{"formula": "tetragonal YSiGeTaO8", "sg": "I-4m2", "xc": "PBE", "directional harmonic mean hole mass ⟨1/mh*⟩⁻¹ [m_e]": 2.610, "YSi2TaO8–YGe2TaO8 mixing energy (I-4m2 endmembers as reference) [meV atom⁻¹]": 11.28}
{"formula": "rhombohedral VTl3SeS3", "sg": "R3m", "xc": "PBEsol", "directional harmonic mean hole mass ⟨1/mh*⟩⁻¹ [m_e]": 0.789, "Tl3VSe4–Tl3VS4 mixing energy (I-43m endmembers as reference) [meV atom⁻¹]": -1.297}
{"formula": "hexagonal Na3LiS4 (sodium lithium sulfide)", "sg": "P-6m2", "xc": "LDA", "directional harmonic mean hole mass ⟨1/mh*⟩⁻¹ [m_e]": 0.758}
{"formula": "In4GaAlP6", "sg": "Pm", "xc": "optB88-vdW", "directional harmonic mean hole mass ⟨1/mh*⟩⁻¹ [m_e]": 0.165}
{"formula": "monoclinic SnGeS2", "sg": "P21/m", "case": "ultrathin sheet, 1 layer", "xc": "LDA", "directional harmonic mean hole mass ⟨1/mh*⟩⁻¹ [m_e]": 0.438}
{"formula": "orthorhombic Zn2Mg2S3Te", "sg": "Amm2", "xc": "LDA", "directional harmonic mean hole mass ⟨1/mh*⟩⁻¹ [m_e]": 0.368, "Zn4S3Te–Mg4S3Te mixing energy (Amm2 endmembers as reference) [meV atom⁻¹]": 18.19}
{"formula": "rhombohedral BN", "case": "ultrathin sheet, 3 layers", "xc": "r2SCAN+rVV10", "directional harmonic mean hole mass ⟨1/mh*⟩⁻¹ [m_e]": 1.158}
{"formula": "hexagonal SnO2 (tin oxide)", "sg": "P6422", "xc": "PBEsol", "remark": "doubtful", "directional harmonic mean hole mass ⟨1/mh*⟩⁻¹ [m_e]": 5.824}